| Formula | Case | Theory | Remark | O-N bond length [Å] | Highest harmonic wavenumber of the defect's atoms, with the host held [cm-1] | Bader charge of that O [e] | Bader charge of that N [e] |
|---|---|---|---|---|---|---|---|
| one N atom replacing one O atom in amorphous In-Ga-Zn oxide (In:Ga:Zn atomic ratio 2:2:1) | charge +1, as N bonded to an O, with O bonded to Ga at 1.81 Å, Zn at 2.21 Å, In at 2.60 Å, and N bonded to Zn at 2.01 Å, In at 2.18 Å, In at 2.30 Å | r2SCAN | a learned potential made the glass | 1.565 | 758 | -0.95 | -0.86 |